bare W(110), MoO2Br2 adsorbed on a full inhibitor layer of (dimethylamino)trimethylsilane (bound by SiMe3(NMe2) → SiC5H14N* + ½ H2; 2.0 per nm²), less one molecule per cell,, 1.48 nm² cell | rev-vdW-DF2//r²SCAN+rVV10 (remark: not checked against measurements) | adsorption energy for molecular (undissociated) adsorption, negative if favorable -4.63 eV
bare NiAl(110), HfCl4 adsorbed on a full inhibitor layer of butanethiol (bound by BuSH → C4H9S* + ½ H2; 6.5 per nm²), less one molecule per cell,, 0.92 nm² cell | optB88-vdW//r²SCAN+rVV10 (remark: not checked against measurements; the reference layer relaxed to a lower form) | adsorption energy for molecular (undissociated) adsorption, negative if favorable -0.54 eV
amorphous MoO3 with 4.1 × 10¹⁴ OH/cm² (model of Mo native oxide), reaction C4H12NOSi* + H2O → C4H13NOSi + OH* at a full inhibitor layer of bis(dimethylamino)dimethylsilane (bound by SiMe2(NMe2)2 + H* → SiC4H12N* + C2H7N; 2.0 per nm²), supercell area of 1.46 nm² | optB88-vdW//r²SCAN+rVV10 (remark: r2SCAN+rVV10 missed its lab check on layers' densities and losses; from a constrained structure, not a true saddle; one patch of a glass that a learned potential made) | activation energy E_a referenced to the adsorbed state 1.42 eV | apparent barrier (transition state vs. separated reactants) 0.58 eV
H-terminated Ge(100)-(2×1), one H per surface dimer atom, reaction MoF6 → MoF5* + F*, supercell area of 1.28 nm² | r²SCAN+rVV10 (remark: this method missed its lab check on barriers; a structure isn't fully relaxed; an electron probably moves on adsorption; its electronic state is in doubt) | activation energy E_a referenced to the adsorbed state 1.67 eV
amorphous SiO2 with 4.1 OH per 100 Å² of surface, reaction O-H* + Ru(tmm)(CO)3 → O-Ru(CO)3(tmm·H)* (Ru(tmm)(CO)3 = tricarbonyl(trimethylenemethane)ruthenium) at a full inhibitor layer of benzoic acid (bound by PhCOOH + OH* → C7H5O2* + H2O; 3.4 per nm²), supercell area of 1.45 nm² | ωB97M-V//r²SCAN+rVV10 (remark: not checked against measurements; from a constrained structure, not a true saddle; one patch of a glass that a learned potential made; other bonds change too; the slab has a lower form) | apparent barrier (transition state vs. separated reactants) 2.36 eV | activation energy E_a referenced to the adsorbed state 3.07 eV | transition-state energy difference between the inhibited and uninhibited surfaces (inhibited − uninhibited, each at its best site) 2.23 eV
bare Cu(111), (cyclopentadienyl)trimethoxohafnium adsorbed on a full inhibitor layer of butanethiol (bound by BuSH → C4H9S* + ½ H2; 6.1 per nm²), 1.48 nm² cell | rev-vdW-DF2//r²SCAN+rVV10 (remark: not checked against measurements) | adsorption energy for molecular (undissociated) adsorption, negative if favorable -0.39 eV
amorphous Si3N4 with 4.3 NH2 and 4.3 NH per nm², carrying the product of N-H* + MoO2(acac)2 → N-MoO2(acac)* + Hacac, H2 adsorbed, 10 Pa gas pressure, 2.33 nm² cell | transition-state theory on r²SCAN+rVV10 (remark: not checked against measurements; one patch of a glass that a learned potential made; the precursor's own reaction is doubtful; the reference surface relaxed to a lower form; the slab has a lower form) | common logarithm of the fraction of sites occupied by the intact molecule at equilibrium at 250 °C, disregarding reactions -7.4
Si(100)-(2×1) surface with one OH and one H per dimer and all OH groups aligned on one side of the row, reaction Si-H* + MoCl5 → Si-Cl* + MoHCl4 at a full inhibitor layer of (dimethylamino)trimethylsilane (bound by SiMe3(NMe2) + H* → SiC3H9* + C2H7N; 3.4 per nm²), supercell area of 1.18 nm² | optB88-vdW//r²SCAN+rVV10 (remark: not checked against measurements; from a constrained structure, not a true saddle) | apparent barrier (transition state vs. separated reactants) 3.22 eV | activation energy E_a referenced to the adsorbed state 4.03 eV | transition-state energy difference between the inhibited and uninhibited surfaces (inhibited − uninhibited, each at its best site) 3.64 eV
clean (100)-oriented TiN surface, tricarbonyl(cycloheptatriene)molybdenum adsorbed on a full inhibitor layer of aniline (bound by aniline → C6H6N* + ½ H2; 4.5 per nm²), supercell area of 1.78 nm² | rev-vdW-DF2//r²SCAN+rVV10 (remark: not checked against measurements) | adsorption energy for molecular (undissociated) adsorption, negative if favorable -0.44 eV
amorphous HfO2 with 6.7 OH per nm², reaction O-H* + CoCp2 → O-Co(C5H5)* + CpH (CoCp2 = bis(cyclopentadienyl)cobalt), 1.19 nm² cell | rev-vdW-DF2//r²SCAN+rVV10 (remark: not checked against measurements; its electronic state is in doubt; one patch of a glass that a learned potential made) | ΔE, separated reactants → separated products 0.70 eV | energy of desorption of the volatile product 0.94 eV
pristine Ru(0001), tricarbonyl(trimethylenemethane)ruthenium adsorbed on a full inhibitor layer of benzoic acid (bound by PhCOOH → C7H5O2* + ½ H2; 1.9 per nm²), supercell area of 1.57 nm² | optB88-vdW//r²SCAN+rVV10 (remark: not checked against measurements) | adsorption energy for molecular (undissociated) adsorption, negative if favorable -0.73 eV
pristine NiSi(010) in the Pnma setting, where b is the smallest lattice parameter, tricarbonyl(trimethylenemethane)ruthenium adsorbed on a full inhibitor layer of butanethiol (bound by BuSH → C4H9S* + H*; 4.4 per nm²), less one molecule per cell,, 10 Pa gas pressure, 1.13 nm² cell | transition-state theory on rev-vdW-DF2//r²SCAN+rVV10 (remark: not checked against measurements; a better pose may have been missed; the reference layer relaxed to a lower form; the slab has a lower form; with estimated vibrations) | common logarithm of the fraction of sites occupied by the intact molecule at equilibrium at 250 °C, disregarding reactions -12.6
native cobalt oxide, modelled as wurtzite CoO(0001) with 5.7 bridging OH/nm², reaction HfCp2Me2 → Hf(C5H5)2Me* + Me* (HfCp2Me2 = bis(cyclopentadienyl)dimethylhafnium), 10 Pa gas pressure, 1.40 nm² cell | transition-state theory on rev-vdW-DF2//r²SCAN+rVV10 (remark: this method missed its lab check on sticking probabilities; a lower path may exist; this method nearly closes the oxide's gap) | log10 k_fwd (k_fwd in s⁻¹, adsorbed reactant) at 250 °C 8.2
Mo(110)-(2×1)-O (0.5 ML, threefold hollow sites), HfCl4 adsorbed on a full inhibitor layer of (dimethylamino)trimethylsilane (bound by SiMe3(NMe2) → SiC3H9* + C2H6N*; 1.1 per nm²), supercell area of 1.82 nm² | transition-state theory on optB88-vdW//r²SCAN+rVV10 (remark: not checked against measurements; with estimated vibrations) | Arrhenius E_des for intact molecular desorption at 250 °C 1.17 eV | decadic logarithm of the molecular desorption rate constant in s⁻¹ at 150 °C 3.4 | decadic logarithm of the molecular desorption rate constant in s⁻¹ at 250 °C 6.1 | decadic logarithm of the molecular desorption rate constant in s⁻¹ at 350 °C 7.9
bare cubic TaN(100), distorted, bis(ethylcyclopentadienyl)ruthenium adsorbed, 1.54 nm² cell | transition-state theory on r²SCAN+rVV10 (remark: not checked against measurements; a structure isn't fully relaxed; the ideal slab's distortion is peculiar to this cell) | Arrhenius E_des for intact molecular desorption at 250 °C 1.11 eV | log10 of the prefactor of molecular desorption in s⁻¹ at 250 °C 17.5 | decadic logarithm of the molecular desorption rate constant in s⁻¹ at 150 °C 4.3 | decadic logarithm of the molecular desorption rate constant in s⁻¹ at 250 °C 6.8 | decadic logarithm of the molecular desorption rate constant in s⁻¹ at 350 °C 8.5 | decadic logarithm of the molecular desorption rate constant in s⁻¹ at 450 °C 9.7
hydroxylated hexagonal La2O3(0001), with 10.0 OH per nm², reaction O-H* + MoCl5 → O-MoCl4* + HCl at a full inhibitor layer of aniline (bound by aniline + OH* → C6H6N* + H2O; 3.3 per nm²), less one molecule per cell,, 1.20 nm² cell, gas at 10 Pa | transition-state theory on rev-vdW-DF2//r²SCAN+rVV10 (remark: not checked against measurements; from a constrained structure, not a true saddle; other bonds change too; the adsorbed precursor is ionized, so this holds only at about one per cell; the slab has a lower form; the surface has many forms, and lower ones may exist; the true top may be higher; with estimated vibrations) | log10(r_net / s⁻¹) per site at 250 °C, competing reactions neglected 4.1 | log10(r_net / s⁻¹) per site at 400 °C, competing reactions neglected 4.1 | log10(r_net / s⁻¹) per site at 550 °C, competing reactions neglected 4.0
bare Pt(111), reaction Hf(OiPr)4 → C12H27HfO4* + H* (by C-H scission; Hf(OiPr)4 = tetraisopropoxohafnium), 1.67 nm² cell, gas at 10 Pa | transition-state theory on optB88-vdW//r²SCAN+rVV10 (remark: r2SCAN+rVV10 missed its lab check on sticking probabilities; its electronic state is in doubt) | Arrhenius activation energy of the surface reaction starting from the adsorbed state at 250 °C 0.29 eV | log10 k_fwd (k_fwd in s⁻¹, adsorbed reactant) at 250 °C 11.2 | log10(k_rev/s⁻¹) at 250 °C 7.0 | log10 of the reaction probability per impingement at T = 250 °C 0.0
Si0.5Ge0.5(100)-(2×1), with one H on each dimer atom versus amorphous SiO2 with 4.1 OH per nm², initial uptake of GeCl4 with no inhibitor, precursor at 10 Pa | transition-state theory on HSE06-D3(BJ)//r²SCAN+rVV10 (no better than guessing on published processes) (remark: r2SCAN+rVV10 missed its lab check on sticking probabilities; first steps on ideal surfaces, not a film's selectivity; one patch of a glass that a learned potential made; the limits are for a further step that takes 1 s or no time; the reference surface relaxed to a lower form; the slab has a lower form; this approach missed its lab check on selectivity; uptake on H-terminated SiGe may be too low; uptake on SiO2 may be too high) | common logarithm of the uptake rate on H-terminated SiGe normalized to that on SiO2 (lower limit, 400 °C) -4.7 | common logarithm of the uptake rate on H-terminated SiGe normalized to that on SiO2 (lower limit, 500 °C) -3.9 | common logarithm of the uptake rate on H-terminated SiGe normalized to that on SiO2 (lower limit, 600 °C) -3.3 | upper limit of log10(uptake rate on H-terminated SiGe / uptake rate on SiO2) at 400 °C -1.6 | upper limit of log10(uptake rate on H-terminated SiGe / uptake rate on SiO2) at 500 °C -1.3 | upper limit of log10(uptake rate on H-terminated SiGe / uptake rate on SiO2) at 600 °C -1.0
pristine Co(0001), reaction MoCl5 → MoCl5* (between the inhibitors) at a full inhibitor layer of butylphosphonic acid (bound by BuPO3H2 → PC4H10O3* + ½ H2; 5.4 per nm²), less one molecule per cell,, 10 Pa gas pressure, 1.47 nm² cell | transition-state theory on optB88-vdW//r²SCAN+rVV10 (remark: not checked against measurements; each molecule is taken to wait as the bound ion; from a constrained structure, not a true saddle; the adsorbed precursor is ionized, so this holds only at about one per cell; the inhibitors move aside, over an unknown barrier; the top may be a constrained point on the way into the layer; with estimated vibrations) | log10 k_fwd (k_fwd in s⁻¹, adsorbed reactant) at 400 °C 1.1
amorphous TiO2 with 4.1 OH per 100 Å² of surface, reaction Mo(C6H6)2 → Mo(C6H6)* + C6H6, 10 Pa gas pressure, 1.46 nm² cell | transition-state theory on optB88-vdW//r²SCAN+rVV10 (remark: r2SCAN+rVV10 missed its lab check on sticking probabilities; a lower path may exist; a spin crossing wasn't calculated; a structure isn't fully relaxed; an electron probably moves on adsorption; its electronic state is in doubt; one patch of a glass that a learned potential made; the adsorbed molecule is an ion; the saddle covers only part of the step; the saddle may be that of another motion) | log10(r_net / s⁻¹) per site at 150 °C, competing reactions neglected -1.1 | log10(r_net / s⁻¹) per site at 250 °C, competing reactions neglected 1.6 | log10(r_net / s⁻¹) per site at 350 °C, competing reactions neglected 2.4 | log10(r_net / s⁻¹) per site at 450 °C, competing reactions neglected 2.2
non-crystalline RuO2 skin on Ru(0001) carrying 3.8 OH groups per nm² (native oxide of ruthenium, modelled), reaction C2H3O2* + H2 → AcOH + H* at a full inhibitor layer of acetic acid (bound by AcOH + OH* → C2H3O2* + H2O; 3.8 per nm²), supercell area of 1.57 nm² | r²SCAN+rVV10 (remark: this method missed its lab check on layers' densities and losses; one patch of a glass that a learned potential made) | activation energy E_a referenced to the adsorbed state 0.76 eV | apparent barrier (transition state vs. separated reactants) 0.56 eV | reaction energy with the products still adsorbed, referenced to the separated reactants 0.56 eV | ΔE, separated reactants → separated products 1.23 eV | energy of desorption of the volatile product 0.67 eV